First-principles data

Task: estimate the r2SCAN result for the carbon interstitial (C_i) in diamond cubic elemental silicon [Fd-3m] (charge 0, C2v symmetry, atom: the defect's C, with 3 Si as neighbours).
Answer: on-site force constant (stiffest axis, with all other atoms held) 32.9 eV/Å², on-site force constant (middle axis, with all other atoms held) 29.8 eV/Å² and on-site force constant (softest axis, with all other atoms held) 1.64 eV/Å²

Q: What does r2SCAN give for gallia (Ga2O3) [C2/m] (β-Ga₂O₃ prototype, setting b < c < a, β = 104°, tensile axis ∥ [100], other σ_ij = 0)?
A: The distance between the Ga-O neighbours that the load stretches most (at 10% tensile strain) is 2.296 Å, the distance between the Ga-O neighbours that the load stretches most (at 11.2% tensile strain) is 2.393 Å and the distance between the Ga-O neighbours that the load stretches most (at 12.5% tensile strain) is 2.513 Å.